Q: What does LDA give for xenon [P63/mmc]?
A: The average volume per atom is 49.7 Å^3/atom.

Q: What does EAM (force field) give for the Co-Pd-Ni compound Co6Pd5Ni [Immm] (remark: doubtful: it relaxed to a cell whose proportions differ from the given one's by over 8%; without LO-TO splitting)?
A: The highest Γ-point phonon frequency is 264 cm-1.

Q: What does PBEsol give for the V-Ag compound VAg2 [Immm] (remark: not the ground state; doubtful)?
A: The mass density is 9.628 g/cm^3, the average nearest-neighbor distance is 2.682 angstrom, the cell parameter a is 2.682 angstrom, the length of lattice vector b is 4.157 angstrom, the lattice constant c is 8.251 angstrom and the mean bond length between the Ag site and its 12 nearest neighbours is 2.793 angstrom.

Q: What does r2SCAN+rVV10 give for Ti2SnS3Se3 [P3m1] ([1-100] axis strained uniaxially by -1%)?
A: The average volume per atom is 21.9 Å^3/atom.

Q: What does PBEsol give for FeMn4Ni4 [I4/mmm] (remark: not the ground state; doubtful)?
A: The average DOS within approximately ±0.2 eV of the Fermi level is 1.334 states/eV per atom.

Task: estimate the HSE06 result for the Fe-Co-Pd compound FeCo3Pd [P21/m].
Answer: theoretical bandgap energy 0.00 eV

Q: What does PBEsol give for MnCo3Pd [Imm2] (-1.2% biaxial strain in the (010) plane) (remark: doubtful)?
A: The average DOS within approximately ±0.2 eV of the Fermi level is 1.307 states/eV per atom, the electron spin polarization in an energy window around EF is -26.74 %, the largest atomic spin magnetic moment is 1.481 μ_B, the total energy per atom referenced to zero strain is 3.132 meV atom⁻¹ and the mean in-plane normal stress in the tension-positive convention is -3.600 GPa.

Task: estimate the MS-B86bl result for Cu2CrGeSe4 [I-42m].
Answer: net magnetic moment μ 0.50 μB/atom

Q: What does HSE06 give for NaS [Cmce] (+1.5% shear strain between [100] and [010])?
A: The theoretical min. direct gap is 3.083 eV, the hole effective mass (harmonic mean over directions) is 1.467 mₑ, the total energy per atom referenced to zero strain is 0.113 meV atom⁻¹ and the shearing stress (τ) is 0.112 GPa.

Task: estimate the PBEsol result for AlGaNb2O8 (aluminum gallium niobium oxide) [Cm] ([001] axis strained uniaxially by +0.5%).
Answer: theoretical bandgap energy 3.48 eV

Q: What does MACE-MPA-0 (machine-learned potential) give for Ba2MgSeO6 [Fm-3m] (biaxially strained by +1.2% in the (001) plane)?
A: The total energy per atom referenced to zero strain is 1.870 meV atom⁻¹ and the mean in-plane normal stress in the tension-positive convention is 1.853 GPa.

Measurements on unstrained SiC (8H1 (ccch stacking), P63mc) find a = 3.079, c = 20.147 Å. Measurements on unstrained SiC (α (hexagonal), P63mc) find a density of 3.217 g/cm³.
Q: What does HSE06 give for 8H-carborundum (biaxially strained by -2.4% in the (11-20) plane)?
A: The cell parameter a is 3.024 angstrom, the lattice constant c is 19.61 angstrom, the mass density is 3.373 g/cm^3, the average nearest-neighbor distance is 1.849 angstrom, the minimum first-shell coordination distance d_min of C is 1.848 angstrom and the distance from C to its farthest first-shell neighbor is 1.868 angstrom.